{"compound": "In-Ga-Zn oxide (amorphous, 2:1:3 metal atomic ratio)", "system": "H on metal at an O vacancy holding one H (charge -1; with two electrons trapped on metals)", "method": "r2SCAN meta-GGA", "remark": "such values missed their lab check, which had only other elements; a learned potential made the glass; some sites may ionize in a larger cell; some sites include a lasting rearrangement of the glass; most sites are probably less stable than at charge +1", "absolute ²H quadrupole coupling constant C_Q, averaged over 6 sites [MHz]": 0.064, "²H nuclear quadrupole coupling constant C_Q (absolute value, minimum over 6 sites) [MHz]": 0.053, "max. absolute ²H QCC (C_Q, 6 sites) [MHz]": 0.076, "1σ spread in the magnitude of C_Q(²H) across 6 sites [MHz]": 0.008}
{"compound": "amorphous InGaZnO4", "system": "H on metal at interstitial H (charge -1)", "method": "r2SCAN meta-GGA", "remark": "such values missed their lab check, which had only other elements; a learned potential made the glass; some sites aren't minima in HSE06; some sites include a lasting rearrangement of the glass; most sites probably have a lower form", "absolute ²H quadrupole coupling constant C_Q, averaged over 63 sites [MHz]": 0.062, "²H nuclear quadrupole coupling constant C_Q (absolute value, minimum over 63 sites) [MHz]": 0.024, "max. absolute ²H QCC (C_Q, 63 sites) [MHz]": 0.105, "1σ spread in the magnitude of C_Q(²H) across 63 sites [MHz]": 0.017, "size of the quadrupole coupling C_Q of ²H (mean over the 4 sites where it's bonded to 1 Ga) [MHz]": 0.073, "size of the quadrupole coupling C_Q of ²H (mean over the 15 sites where it's bonded to 1 Ga and 1 Zn) [MHz]": 0.065}
{"compound": "amorphous InGaO_x (In/Ga = 1/5)", "system": "hydroxyl's H at interstitial H (charge +1)", "method": "r2SCAN meta-GGA", "remark": "such values missed their lab check, which had only other elements; a learned potential made the glass; some sites include a lasting rearrangement of the glass", "absolute ²H quadrupole coupling constant C_Q, averaged over 8 sites [MHz]": 0.243, "²H nuclear quadrupole coupling constant C_Q (absolute value, minimum over 8 sites) [MHz]": 0.197, "max. absolute ²H QCC (C_Q, 8 sites) [MHz]": 0.291, "1σ spread in the magnitude of C_Q(²H) across 8 sites [MHz]": 0.033, "size of the quadrupole coupling C_Q of ²H (mean over the 4 sites where its O is bonded to 2 Ga) [MHz]": 0.240, "site-averaged ²H NMR quadrupolar coupling magnitude C_Q (3 sites whose oxygen is bonded to 1 indium and 1 gallium neighbours) [MHz]": 0.242}
{"compound": "In-Ga-Zn oxide (amorphous, 10:1:1 metal atomic ratio)", "system": "H on metal at an O vacancy holding one H (charge +1)", "method": "r2SCAN meta-GGA", "remark": "such values missed their lab check, which had only other elements; a learned potential made the glass", "absolute ²H quadrupole coupling constant C_Q, averaged over 12 sites [MHz]": 0.049, "²H nuclear quadrupole coupling constant C_Q (absolute value, minimum over 12 sites) [MHz]": 0.024, "max. absolute ²H QCC (C_Q, 12 sites) [MHz]": 0.064, "1σ spread in the magnitude of C_Q(²H) across 12 sites [MHz]": 0.014}
{"compound": "amorphous InZnO_x (In/Zn = 1/3)", "system": "H on metal at an O vacancy holding two H (charge 0)", "method": "HSE06 on r2SCAN geometries", "remark": "such values missed their lab check, which had only other elements; a learned potential made the glass; some sites include a lasting rearrangement of the glass", "absolute ²H quadrupole coupling constant C_Q, averaged over 8 sites [MHz]": 0.068, "²H nuclear quadrupole coupling constant C_Q (absolute value, minimum over 8 sites) [MHz]": 0.051, "max. absolute ²H QCC (C_Q, 8 sites) [MHz]": 0.079, "1σ spread in the magnitude of C_Q(²H) across 8 sites [MHz]": 0.011, "size of the quadrupole coupling C_Q of ²H (mean over the 3 sites where it's bonded to 1 In and 1 Zn) [MHz]": 0.071, "size of the quadrupole coupling C_Q of ²H (mean over the 3 sites where it's bonded to 2 Zn) [MHz]": 0.069}
{"compound": "In-Ga-Zn oxide (amorphous, 2:1:2 metal atomic ratio)", "system": "H on metal at an O vacancy holding one H (charge +1)", "method": "LAK on r2SCAN geometries", "remark": "such values missed their lab check, which had only other elements; a learned potential made the glass; some sites include a lasting rearrangement of the glass", "absolute ²H quadrupole coupling constant C_Q, averaged over 12 sites [MHz]": 0.061, "²H nuclear quadrupole coupling constant C_Q (absolute value, minimum over 12 sites) [MHz]": 0.039, "max. absolute ²H QCC (C_Q, 12 sites) [MHz]": 0.091, "1σ spread in the magnitude of C_Q(²H) across 12 sites [MHz]": 0.017}
{"compound": "amorphous GaZnO_x (Ga/Zn = 1/5)", "system": "H on metal at an O vacancy holding one H (charge -1; with two electrons trapped on metals)", "method": "LAK on r2SCAN geometries", "remark": "such values missed their lab check, which had only other elements; a learned potential made the glass; some sites may ionize in a larger cell; most sites are probably less stable than at charge +1", "absolute ²H quadrupole coupling constant C_Q, averaged over 6 sites [MHz]": 0.059, "²H nuclear quadrupole coupling constant C_Q (absolute value, minimum over 6 sites) [MHz]": 0.039, "max. absolute ²H QCC (C_Q, 6 sites) [MHz]": 0.099, "1σ spread in the magnitude of C_Q(²H) across 6 sites [MHz]": 0.023}
{"compound": "amorphous In-Ga-Zn oxide (In:Ga:Zn = 2:3:1)", "system": "H on metal at an O vacancy holding one H (charge -1; with two electrons trapped on metals)", "method": "HSE06 on r2SCAN geometries", "remark": "such values missed their lab check, which had only other elements; a learned potential made the glass; most sites may ionize in a larger cell; some sites include a lasting rearrangement of the glass; most sites are probably less stable than at charge +1", "absolute ²H quadrupole coupling constant C_Q, averaged over 6 sites [MHz]": 0.090, "²H nuclear quadrupole coupling constant C_Q (absolute value, minimum over 6 sites) [MHz]": 0.073, "max. absolute ²H QCC (C_Q, 6 sites) [MHz]": 0.112, "1σ spread in the magnitude of C_Q(²H) across 6 sites [MHz]": 0.015}
{"compound": "amorphous In-Ga-Zn oxide (In:Ga:Zn = 1:4:1)", "system": "H on metal at interstitial H (charge -1)", "method": "r2SCAN meta-GGA", "remark": "such values missed their lab check, which had only other elements; a learned potential made the glass; some sites include a lasting rearrangement of the glass; most sites probably have a lower form", "absolute ²H quadrupole coupling constant C_Q, averaged over 8 sites [MHz]": 0.077, "²H nuclear quadrupole coupling constant C_Q (absolute value, minimum over 8 sites) [MHz]": 0.048, "max. absolute ²H QCC (C_Q, 8 sites) [MHz]": 0.103, "1σ spread in the magnitude of C_Q(²H) across 8 sites [MHz]": 0.017}
{"compound": "amorphous In-Ga-Zn oxide (In:Ga:Zn = 3:1:1)", "system": "hydroxyl's H at interstitial H (charge +1)", "method": "r2SCAN meta-GGA", "remark": "such values missed their lab check, which had only other elements; a learned potential made the glass; some sites include a lasting rearrangement of the glass", "absolute ²H quadrupole coupling constant C_Q, averaged over 16 sites [MHz]": 0.252, "²H nuclear quadrupole coupling constant C_Q (absolute value, minimum over 16 sites) [MHz]": 0.178, "max. absolute ²H QCC (C_Q, 16 sites) [MHz]": 0.300, "1σ spread in the magnitude of C_Q(²H) across 16 sites [MHz]": 0.037}
{"compound": "In-Ga-Zn oxide (amorphous, 2:1:1 metal atomic ratio)", "system": "H on metal at an O vacancy holding one H (charge +1)", "method": "HSE06 on r2SCAN geometries", "remark": "such values missed their lab check, which had only other elements; a learned potential made the glass; some sites include a lasting rearrangement of the glass", "size of the quadrupole coupling C_Q of ²H (mean over the 4 sites where it's bonded to 2 In and 1 Zn) [MHz]": 0.032, "size of the quadrupole coupling C_Q of ²H (mean over the 3 sites where it's bonded to 1 In and 1 Ga) [MHz]": 0.064}
{"compound": "amorphous InZnO_x (In/Zn = 1/5)", "system": "H on metal at an O vacancy holding one H (charge -1; with two electrons trapped on metals)", "method": "r2SCAN meta-GGA", "remark": "such values missed their lab check, which had only other elements; a learned potential made the glass; most sites may ionize in a larger cell; most sites are probably less stable than at charge +1", "absolute ²H quadrupole coupling constant C_Q, averaged over 5 sites [MHz]": 0.056, "²H nuclear quadrupole coupling constant C_Q (absolute value, minimum over 5 sites) [MHz]": 0.037, "max. absolute ²H QCC (C_Q, 5 sites) [MHz]": 0.067, "1σ spread in the magnitude of C_Q(²H) across 5 sites [MHz]": 0.013}
{"compound": "amorphous GaZnO_x (Ga/Zn = 2/1)", "system": "hydroxyl's H at interstitial H (charge -1; with two electrons trapped on metals)", "method": "r2SCAN meta-GGA", "remark": "such values missed their lab check, which had only other elements; a learned potential made the glass; most sites include a lasting rearrangement of the glass; most sites are probably less stable than at charge +1", "absolute ²H quadrupole coupling constant C_Q, averaged over 6 sites [MHz]": 0.220, "²H nuclear quadrupole coupling constant C_Q (absolute value, minimum over 6 sites) [MHz]": 0.168, "max. absolute ²H QCC (C_Q, 6 sites) [MHz]": 0.296, "1σ spread in the magnitude of C_Q(²H) across 6 sites [MHz]": 0.046}
{"compound": "In-Ga-Zn oxide (amorphous, 1:1:4 metal atomic ratio)", "system": "hydroxyl's H at interstitial H (charge +1)", "method": "LAK on r2SCAN geometries", "remark": "such values missed their lab check, which had only other elements; a learned potential made the glass; some sites include a lasting rearrangement of the glass", "size of the quadrupole coupling C_Q of ²H (mean over the 3 sites where its O is bonded to 3 Zn) [MHz]": 0.218}
{"compound": "In-Ga-Zn oxide (amorphous, 3:1:2 metal atomic ratio)", "system": "hydroxyl's H at interstitial H (charge -1; with two electrons trapped on metals)", "method": "LAK on r2SCAN geometries", "remark": "such values missed their lab check, which had only other elements; a learned potential made the glass; most sites may ionize in a larger cell; some sites aren't minima in HSE06; some sites include a lasting rearrangement of the glass; most sites are probably less stable than at charge +1", "absolute ²H quadrupole coupling constant C_Q, averaged over 20 sites [MHz]": 0.250, "²H nuclear quadrupole coupling constant C_Q (absolute value, minimum over 20 sites) [MHz]": 0.139, "max. absolute ²H QCC (C_Q, 20 sites) [MHz]": 0.295, "1σ spread in the magnitude of C_Q(²H) across 20 sites [MHz]": 0.034, "site-averaged ²H NMR quadrupolar coupling magnitude C_Q (6 sites whose oxygen is bonded to 2 indium and 1 zinc neighbours) [MHz]": 0.263, "site-averaged ²H NMR quadrupolar coupling magnitude C_Q (3 sites whose oxygen is bonded to 1 indium and 1 gallium neighbours) [MHz]": 0.274}
{"compound": "amorphous InGaO_x (In/Ga = 2/1)", "system": "H on metal at interstitial H (charge -1)", "method": "HSE06 on r2SCAN geometries", "remark": "such values missed their lab check, which had only other elements; a learned potential made the glass; some sites include a lasting rearrangement of the glass; most sites probably have a lower form", "absolute ²H quadrupole coupling constant C_Q, averaged over 8 sites [MHz]": 0.056, "²H nuclear quadrupole coupling constant C_Q (absolute value, minimum over 8 sites) [MHz]": 0.036, "max. absolute ²H QCC (C_Q, 8 sites) [MHz]": 0.081, "1σ spread in the magnitude of C_Q(²H) across 8 sites [MHz]": 0.016}
{"compound": "In-Ga-Zn oxide (amorphous, 2:2:1 metal atomic ratio)", "system": "H on metal at interstitial H (charge -1)", "method": "r2SCAN meta-GGA", "remark": "such values missed their lab check, which had only other elements; a learned potential made the glass; some sites aren't minima in HSE06; some sites include a lasting rearrangement of the glass; most sites probably have a lower form", "size of the quadrupole coupling C_Q of ²H (mean over the 4 sites where it's bonded to 1 In) [MHz]": 0.057, "size of the quadrupole coupling C_Q of ²H (mean over the 8 sites where it's bonded to 2 In) [MHz]": 0.055, "size of the quadrupole coupling C_Q of ²H (mean over the 4 sites where it's bonded to 1 In and 1 Ga) [MHz]": 0.056, "size of the quadrupole coupling C_Q of ²H (mean over the 5 sites where it's bonded to 1 In and 1 Zn) [MHz]": 0.059}
{"compound": "amorphous GaZnO_x (Ga/Zn = 5/1)", "system": "H on metal at an O vacancy holding one H (charge -1; with two electrons trapped on metals)", "method": "r2SCAN meta-GGA", "remark": "such values missed their lab check, which had only other elements; a learned potential made the glass; most sites are probably less stable than at charge +1", "absolute ²H quadrupole coupling constant C_Q, averaged over 6 sites [MHz]": 0.093, "²H nuclear quadrupole coupling constant C_Q (absolute value, minimum over 6 sites) [MHz]": 0.066, "max. absolute ²H QCC (C_Q, 6 sites) [MHz]": 0.109, "1σ spread in the magnitude of C_Q(²H) across 6 sites [MHz]": 0.017}
{"compound": "In-Ga-Zn oxide (amorphous, 4:1:1 metal atomic ratio)", "system": "H on metal at interstitial H (charge -1)", "method": "LAK on r2SCAN geometries", "remark": "such values missed their lab check, which had only other elements; a learned potential made the glass; some sites aren't minima in HSE06; some sites include a lasting rearrangement of the glass; most sites probably have a lower form", "absolute ²H quadrupole coupling constant C_Q, averaged over 16 sites [MHz]": 0.055, "²H nuclear quadrupole coupling constant C_Q (absolute value, minimum over 16 sites) [MHz]": 0.029, "max. absolute ²H QCC (C_Q, 16 sites) [MHz]": 0.080, "1σ spread in the magnitude of C_Q(²H) across 16 sites [MHz]": 0.016, "size of the quadrupole coupling C_Q of ²H (mean over the 5 sites where it's bonded to 2 In) [MHz]": 0.058, "size of the quadrupole coupling C_Q of ²H (mean over the 3 sites where it's bonded to 2 In and 1 Zn) [MHz]": 0.040}
{"compound": "amorphous InZnO_x (In/Zn = 2/1)", "system": "H on metal at an O vacancy holding one H (charge -1; with two electrons trapped on metals)", "method": "LAK on r2SCAN geometries", "remark": "such values missed their lab check, which had only other elements; a learned potential made the glass; most sites may ionize in a larger cell; some sites aren't minima in HSE06; most sites include a lasting rearrangement of the glass; most sites are probably less stable than at charge +1", "absolute ²H quadrupole coupling constant C_Q, averaged over 4 sites [MHz]": 0.058, "²H nuclear quadrupole coupling constant C_Q (absolute value, minimum over 4 sites) [MHz]": 0.054, "max. absolute ²H QCC (C_Q, 4 sites) [MHz]": 0.064, "1σ spread in the magnitude of C_Q(²H) across 4 sites [MHz]": 0.005}
{"compound": "In-Ga-Zn oxide (amorphous, 1:2:1 metal atomic ratio)", "system": "H on metal at an O vacancy holding two H (charge 0)", "method": "LAK on r2SCAN geometries", "remark": "such values missed their lab check, which had only other elements; a learned potential made the glass; some sites include a lasting rearrangement of the glass", "absolute ²H quadrupole coupling constant C_Q, averaged over 8 sites [MHz]": 0.060, "²H nuclear quadrupole coupling constant C_Q (absolute value, minimum over 8 sites) [MHz]": 0.042, "max. absolute ²H QCC (C_Q, 8 sites) [MHz]": 0.082, "1σ spread in the magnitude of C_Q(²H) across 8 sites [MHz]": 0.014}
{"compound": "amorphous In-Ga-Zn oxide (In:Ga:Zn = 5:1:3)", "system": "H on metal at an O vacancy holding two H (charge +2)", "method": "HSE06 on r2SCAN geometries", "remark": "such values missed their lab check, which had only other elements; a learned potential made the glass; some sites include a lasting rearrangement of the glass", "absolute ²H quadrupole coupling constant C_Q, averaged over 4 sites [MHz]": 0.052, "²H nuclear quadrupole coupling constant C_Q (absolute value, minimum over 4 sites) [MHz]": 0.045, "max. absolute ²H QCC (C_Q, 4 sites) [MHz]": 0.066, "1σ spread in the magnitude of C_Q(²H) across 4 sites [MHz]": 0.010}
{"compound": "Ga2O3 in the amorphous phase", "system": "H on metal at an O vacancy holding one H (charge +1)", "method": "HSE06 on r2SCAN geometries", "remark": "such values missed their lab check, which had only other elements; a learned potential made the glass; some sites include a lasting rearrangement of the glass", "absolute ²H quadrupole coupling constant C_Q, averaged over 12 sites [MHz]": 0.075, "²H nuclear quadrupole coupling constant C_Q (absolute value, minimum over 12 sites) [MHz]": 0.051, "max. absolute ²H QCC (C_Q, 12 sites) [MHz]": 0.086, "1σ spread in the magnitude of C_Q(²H) across 12 sites [MHz]": 0.010, "size of the quadrupole coupling C_Q of ²H (mean over the 4 sites where it's bonded to 1 Ga) [MHz]": 0.077, "size of the quadrupole coupling C_Q of ²H (mean over the 7 sites where it's bonded to 2 Ga) [MHz]": 0.075}